We ran vdW-DF-C09 on BaSr8MgLa2 (Imm2) (remark: doubtful: it includes the strain energy of another functional's geometry) and found that its E_f is 0.13 eV per atom.
We ran HSE on MnSrSb2 (P4/nmm) (remark: not the ground state) and found that its magnetic moment per atom is 1.19 Bohr magnetons per atom.
We ran MACE-MPA-0 (machine-learned potential) on the (001) surface of CoSn4 (I41/acd) (5.8 Å film) and found that its surface energy per unit area is 0.44 J/m2.
We ran rVV10 on a 2D sheet of Sb2SSeI2 (Pm) (2 layers thick) (remark: doubtful) and found that its IP is 5.68 eV.
We ran vdW-DF3-opt2 on neutral sulfur on the selenium site (SSe) (next to 3 Hg and 1 Zn) in Zn2HgSSe2 (P3m1) (24-atom cell, μ_i = μ_i(pure element)) (remark: doubtful: it includes the strain energy of another functional's geometry) and found that its defect formation enthalpy ΔH_f is -0.28 eV.
We ran HSE on the (11-20) face of SrLiP (P63/mmc) (8.7 Å thick film) and found that its IP is 3.58 eV.
We ran PBEsol+DMFT on a substitutional palladium impurity at the iron site (PdFe) (next to 8 Fe) in D03 Fe3Si (doped with 8.33% palladium) and found that its largest persistent d-electron local moment in the paramagnet is 2.290 μB and its max. d-shell μ_inst is 2.574 μB.
When a substitutional phosphorus impurity at the nitrogen site (PN) (site 2 of 8) in Al4GaIn3N8 (P3m1) (1/32 substitution) is calculated with r²SCAN+rVV10, the energy of substitution is 1.44 eV.